We ran DFT (PBEsol) on Ge2SnSiO8 [P-1] and found that its hole effective mass (harmonic mean over directions) is 1.337 m₀ and its energy relative to the composition-weighted average of GeSiO4 and GeSnO4 in their P21/c forms is 33.91 meV per atom. We ran DFT-LDA on Cs2GeBr5I [I4mm] and found that its hole effective mass (harmonic mean over directions) is 0.879 m₀. When Sc4TeSe3Cl4 [Fmm2] is calculated with SG4 (remark: doubtful), the hole effective mass (harmonic mean over directions) is 0.458 m₀. When Ga2AlLi3O6 [C2/m] is calculated with DFT-LDA, the hole effective mass (harmonic mean over directions) is 1.595 m₀. When BiMoF6 [R-3] is calculated with WC (remark: doubtful), the hole effective mass (harmonic mean over directions) is 1.400 m₀. We ran DFT (PBEsol) on Ba2CaS3 [Immm] and found that its hole effective mass (harmonic mean over directions) is 0.551 m₀, its isotropic shear modulus μ (Hill approximation) is 28.49 GPa, its E_Hill is 71.67 GPa, its Poisson's ratio (Hill) is 0.258 and its aggregate compressional wave velocity V_P is 4.690 km s⁻¹. We ran SCAN on SrGa2S4 (strontium gallium sulfide) [I422] and found that its hole effective mass (harmonic mean over directions) is 0.862 m₀. We ran SOGGA on ZnPbSeTe [P3m1] and found that its hole effective mass (harmonic mean over directions) is 0.406 m₀.